ScFeC2 (P63/mmc), temperature: 300 by PET-OMat, anharmonic (SCPH), at 300 K, on a structure that the potential relaxed and DFT didn't → V(300 K) from SCPH with an ML potential 10.25 Å³ per atom